{"compound": "AlInS3", "space_group": "R-3, No. 148", "method": "DFT-LDA", "mean electron effective mass [electron masses]": 0.11}
{"compound": "ordered AlP0.75As0.25", "space_group": "R3m, No. 160", "method": "PBE+D3", "mean electron effective mass [electron masses]": 0.33}
{"compound": "monoclinic InSe", "system": "ultrathin sheet, 1 layer", "method": "PBE+D3", "mean electron effective mass [electron masses]": 0.32}
{"compound": "Si3SnGe2", "space_group": "Cm", "method": "r2SCAN meta-GGA", "remark": "doubtful", "mean electron effective mass [electron masses]": 0.23}
{"compound": "ScBiGa2O6", "space_group": "R3", "method": "DFT (PBEsol)", "remark": "doubtful", "mean electron effective mass [electron masses]": 0.67}
{"compound": "Tl2AlInSe4", "space_group": "I-42m", "method": "LDA (VWN)", "mean electron effective mass [electron masses]": 0.33}
{"compound": "Hf2O16Si4SnZr", "space_group": "Immm, No. 71", "method": "optB86b-vdW", "mean electron effective mass [electron masses]": 0.64}
{"compound": "HfMgO3", "space_group": "I4/mcm, No. 140", "method": "DFT (PBEsol)", "mean electron effective mass [electron masses]": 0.32}
{"compound": "PtS4Zr", "space_group": "Imma, No. 74", "method": "DFT (PBEsol)", "mean electron effective mass [electron masses]": 0.40}
{"compound": "InO6TlV2", "space_group": "R3, No. 146", "method": "PBEsol+U", "remark": "doubtful", "mean electron effective mass [electron masses]": 2.85}
{"compound": "delta-GaSe", "space_group": "P63mc, No. 186", "method": "rev-vdW-DF2", "mean electron effective mass [electron masses]": 0.10, "measured": "GaSe (phase not stated): electron mass = 0.3 m_e (along c, direct-gap conduction band minimum)"}
{"compound": "GeMgN2", "space_group": "R3m, No. 160", "method": "DFT (PBEsol)", "remark": "doubtful: the gap is so narrow that the bands may be inverted", "mean electron effective mass [electron masses]": 0.10}
{"compound": "GaTe", "space_group": "R3m, No. 160", "method": "SCAN", "remark": "doubtful: the gap is so narrow that the bands may be inverted", "mean electron effective mass [electron masses]": 0.23}
{"compound": "LiInS2", "space_group": "R3m", "method": "PBE+D3", "mean electron effective mass [electron masses]": 0.38}
{"compound": "Al4LaO12Y3", "space_group": "Im-3m, No. 229", "method": "DFT (PBEsol)", "mean electron effective mass [electron masses]": 0.47}
{"compound": "Cd3SSeTe", "space_group": "Imm2", "method": "DFT (PBE)", "mean electron effective mass [electron masses]": 0.06}